DFT results

At the DFT-LDA level, a $\mathrm{Ga_{Sb}}$ center in rhombohedral AmSb [#166] (1 of 14 replaced) shows a net spin moment of the cell of 0.000 μB and a largest spin moment on one atom of 6.161 μB.
According to PBEsol+SOC, a freestanding sheet of tetragonal OsO$_2$Cl$_2$ [#139] (thickness 1 layer) (remark: doubtful) has a net moment of 0.0 μB per atom.
At the HISS level, rhombohedral Hf$_4$C$_3$S [#166] shows a density of states within about 0.4 eV of the Fermi level of 0.276 states/eV per atom.
At the r2SCAN meta-GGA level, Ti substituting for V in V2Ru3 [I4/mmm] (1 in 10) shows a lattice constant a of 2.989 Å, a lattice constant c of 15.28 Å, a mean distance from the doped site to its 8 nearest neighbours of 2.578 Å and a change in volume per atom of 0.539 %.
According to SCAN+rVV10, tetragonal Cs$_2$SnBr$_4$I$_2$ [#139] (remark: doubtful) has a hole mass (harmonic mean over directions) of 1.127 m_e.
According to DFT-LDA, orthorhombic Mg$_2$Cd$_4$Y$_3$Ag$_3$ [#44] has a density of states within about 0.4 eV of the Fermi level of 0.446 states/eV per atom.
At the DFT (PBEsol) level, a $\mathrm{C_{N}}$ center (site 5 of 7) in rhombohedral Hf$_5$ZrVN$_7$ [#160] (14.3% C-doped) (remark: not the ground state; doubtful) shows a density of states within about 0.4 eV of the Fermi level of 0.406 states/eV per atom.
At the SevenNet-0 (machine-learned potential) level, a neutral N interstitial in CaY2SnN [P4/mmm] (30-atom cell, from the pure elements) shows a defect formation energy of -1.5 eV.
According to PET-OMat-S (machine-learned potential), tetragonal Rb$_4$GaI$_5$(100) surface [#79] (d$_{slab}$ = 11.2 Å) has a surface energy of 0.1 J/m².
At the DFT (PBEsol) level, a (110)-oriented film of PdNiCu$_4$ (t ≈ 9 Å, outermost Cu atoms replaced with Au) shows a density of states within about 0.2 eV of the Fermi level of 0.520 states/eV per atom.
At the r2SCAN meta-GGA level, orthorhombic ordered Sc$_{0.6}$In$_{0.2}$Ga$_{0.2}$N(010) surface [#44] (d$_{slab}$ = 9.0 Å) shows an ionization potential of 4.2 eV.
At the DFT (PBEsol) level, rhombohedral MnPt$_2$Sn$_4$ [#166] shows a net moment of 0.5 μB per atom.
According to r2SCAN+rVV10, Co substituting for V in VRh [P4/mmm] (1 in 16) (remark: doubtful: the cells may be in different spin or electronic states, so their differences needn't come from the stated change) has a density of states within about 0.4 eV of the Fermi level of 0.958 states/eV per atom.
At the r2SCAN meta-GGA level, the (110) surface of Ti5Mo3 [P4/mmm] (6.7 Å film) shows a density of states within about 0.2 eV of the Fermi level of 1.520 states/eV per atom.
According to r2SCAN+rVV10, a $\mathrm{Fe_{Mn}}$ center in trigonal CaMn$_2$Bi$_2$ [#164] (1 of 12 replaced) (remark: doubtful: the moment doesn't fit the electron count, so bands are partly filled on this k-mesh) has a net spin moment of the cell of 1.159 μB and a largest spin moment on one atom of 4.421 μB.
According to r2SCAN meta-GGA, MgCN2 [P63/mmc] has a lattice constant a of 3.262 Å and a lattice constant c of 9.421 Å.
According to r2SCAN+rVV10, tetragonal YNb$_2$Fe$_2$ [#139] has a density of states within about 0.4 eV of the Fermi level of 0.677 states/eV per atom.
According to SCAN+rVV10, orthorhombic Hf$_2$TiSiGe [#26] has a volume of 17 Å³ per atom.
At the HSE12s level, tetragonal Ga$_2$Sn$_2$Bi [#127] shows a calculated band gap of 0.0 eV.
According to rSCAN, rhombohedral ScCr$_2$AlS$_6$ [#146] has a largest spin moment on one atom of 3.032 μB.
According to HSE06 hybrid DFT, a $\mathrm{Sn_{Sb}}$ center (site 3 of 4) in monoclinic ordered In$_{0.75}$Al$_{0.25}$As$_{0.5}$Sb$_{0.5}$ [#8] (1 of 8 replaced) has a substitution energy of 1.2 eV.
According to r2SCAN meta-GGA, Ta-site vanadium (3-fold site) in Ta$_3$AlC$_2$ MAX phase (1 of 24 replaced) has a density of states within about 0.4 eV of the Fermi level of 0.199 states/eV per atom.
According to TASK, a freestanding sheet of Mg$_2$MnCl$_6$ has a largest spin moment on one atom of 4.630 μB.
At the TM level, monoclinic CsLiCd$_3$O$_4$(010) surface [#8] (d$_{slab}$ = 7.5 Å) (remark: doubtful: it includes the strain energy of another functional's geometry) shows a surface energy of 0.9 J/m².
At the optPBE-vdW level, a $\mathrm{Se_{O}}$ center in alpha-PbO2-type GeO$_2$ [#60] (1 of 16 replaced) shows a calculated widest gap near the Fermi level of 0.330 eV and a calculated gap between filled and empty levels of 0.330 eV. Experiment gives undoped GeO2 (amorphous) an optical gap of 5.63 eV.
According to HSE06 hybrid DFT, a $\mathrm{V_{Sr}}$[0] center in rhombohedral SrIrNiZn [#160] (relative to the pure elements, supercell of 32 atoms) (remark: doubtful: it includes the strain energy of another functional's geometry) has a defect formation energy of 2.5 eV.
At the DFT (PBEsol) level, a $\mathrm{Cl_{C}}$ center (site 4 of 8) in monoclinic ordered Hf$_{0.625}$Ti$_{0.375}$C [#8] (1 of 24 replaced) shows a density of states within about 0.4 eV of the Fermi level of 0.181 states/eV per atom.
At the DFT (PBEsol) level, orthorhombic GaAl$_2$As$_3$(010) surface [#36] (d$_{slab}$ = 10.4 Å) shows a surface energy of 0.7 J/m².
At the rev-vdW-DF2 level, Si substituting for Pt in PtIn2 [Fm-3m] (25% Si) shows a density of states within about 0.4 eV of the Fermi level of 0.318 states/eV per atom.
At the HSE06 hybrid DFT level, orthorhombic Nb$_4$Co$_5$NiAl$_2$ [#38] shows an energy of formation of 0.0 eV per atom.
At the HSE06 hybrid DFT level, triclinic ordered In$_{0.5}$Al$_{0.5}$Se(100) surface [#2] (d$_{slab}$ = 14.8 Å) (remark: doubtful: it includes the strain energy of another functional's geometry) shows a surface energy of 0.4 J/m².
According to DFT (PBEsol), a $\mathrm{Sn_{Mg}}$ center (6-fold site) in majindeite (Mg$_2$Mo$_3$O$_8$) (1 of 4 replaced) (remark: doubtful: a label or description may not fit the structure that was computed) has a substitution energy of 3.5 eV.